Within PET-OMAD-S (machine-learned potential), monoclinic GeSi3C3Sn in Cm, No. 8 is found to have a V/N of 13.8 Å³ per atom.

An arsenic-for-tellurium substitution (AsTe) (site 4 of 6) in triclinic BiSbGa2Te6 in P1, No. 1 (1 in 18) was studied in PBE+D3(BJ), where its unit cell dimension a equals 4.193 angstrom, its b equals 7.038 angstrom, its c lattice constant equals 10.94 angstrom, its average distance from the dopant site to its 3 nearest neighbors equals 2.582 angstrom and its volumetric strain based on volume per atom equals -2.692 %.

monoclinic Mo2ReS6 in Cm, No. 8 was studied in PBE+D3(BJ) (remark: doubtful), where its N(E) within ~0.4 eV of EF equals 0.417 states/eV per atom.

Within DFT-r2SCAN, tetragonal Ge in P4_32_12, No. 96 is found to have a calculated smallest direct gap of 0.566 eV.

Within DFT-PBEsol, monoclinic In2AlSb3 in Cm, No. 8 is found to have a unit cell dimension a of 15.00 angstrom, a b of 4.531 angstrom, a c lattice constant of 12.78 angstrom and a β (conventional cell) of 115.2 deg.

Within PET-OMat-S (machine-learned potential), an antimony-for-tellurium substitution (SbTe) in cubic TiRuTe in F-43m, No. 216 (1 in 8) is found to have a substitution energy of 0.15 eV.

orthorhombic TiTaO4 in Pmma, No. 51 was studied in DFT-PBEsol, where its E_f equals -2.81 eV per atom.

Within revTPSS, cubic ordered Mg0.25Cd0.75O in Pm-3m, No. 221 (remark: doubtful: the cell and its end members may not have kept one structure) is found to have a mixing enthalpy with respect to Fm-3m MgO and Fm-3m CdO of 93.48 meV/atom.